## O12Pb4TiZr3 (space group I4mm, no. 107)
r²SCAN results
heat of formation: -2.65 eV per atom

## B2F14NiZn2 (space group P-3, no. 147), (0001)-oriented surface
r²SCAN+rVV10 results
semilocal EA: 9.19 eV
ionization potential (semilocal DFT): 11.20 eV

## Lu2MgHfAs4 (space group I4/mmm), interstitial H
r²SCAN results
H–host binding energy for a single guest atom: -1.07 eV
change in cell volume induced by one extra hydrogen atom: 1.7 Å³
change in total magnetization of the cell upon insertion of one H atom: 0.00 μ_B

## Al3GaLi2N2O4 (space group Pmc21, no. 26)
G0W0 with the Bethe-Salpeter equation (from r²SCAN) results
theoretical Eg^opt (G0W0+BSE): 5.28 eV
lowest G₀W₀-BSE excitation energy at Q = 0: 5.28 eV
theoretical binding energy of the exciton associated with the optical gap: 0.38 eV